We ran binary-encounter-Bethe (BEB) theory on G0W0 levels//ωB97X-D3(BJ) on gaseous BMe3(PMe3) (name: trimethyl(trimethylphosphine)boron) (remark: not checked against measurements) and found that its rate coefficient for ionization by electron impact (Maxwell–Boltzmann distribution, k_BT_e = 2 eV) is 6.9e-16 m³/s, its rate coefficient for ionization by electron impact (Maxwell–Boltzmann distribution, k_BT_e = 3 eV) is 5.6e-15 m³/s, its rate coefficient for ionization by electron impact (Maxwell–Boltzmann distribution, k_BT_e = 5 eV) is 3.6e-14 m³/s and its rate coefficient for ionization by electron impact (Maxwell–Boltzmann distribution, k_BT_e = 10 eV) is 1.9e-13 m³/s.